First-principles data

Crystal, Case, Method, Remark, Result
gas-phase reaction Pd(acac)2 + HF → PdF(acac) + Hacac, acac: acetylacetonato, PBE0-D3(BJ), -, "absolute value of the TS imaginary frequency 173 cm⁻¹; interatomic distance between fluorine and hydrogen in the transition state, for the bond that breaks 0.985 Å; interatomic distance between palladium and oxygen in the transition state, for the bond that breaks 2.524 Å; interatomic distance between oxygen and hydrogen in the transition state, for the bond that forms 1.437 Å; interatomic distance between palladium and fluorine in the transition state, for the bond that forms 2.339 Å"
decomposition of adsorbed Al(CH₃)F₂ to adsorbed AlF₂ and adsorbed CH₃ on the Mo(111) surface, -, optB88-vdW//rev-vdW-DF2, this method puts whole depositions too far uphill, "reaction energy E_rxn, non-interacting separate adsorbates 0.21 eV"
surface reaction SiHN(CH₃)₂(a) → SiN(CH₃)₂(a) + H(a) on the Si termination of HfSi(210) (unit cell axes b < c < a), -, RPBE//rev-vdW-DF2, -, E_a from the adsorbed reactant 0.66 eV
gas-phase reaction HfMe(OMe)3 → Hf(OMe)3 + Me, -, PBE0-D3(BJ), -, "R(Hf-C_LG) in the reactant, LG = leaving group 2.221 Å; total Wiberg-Mayer bond order to the dissociating ligand 0.83; inverse compliance constant of the breaking bond 190 N/m; q_Bader(LG), reactant (LG = leaving group) -0.58 e; vertical bond dissociation energy, electronic energy only 373 kJ mol⁻¹"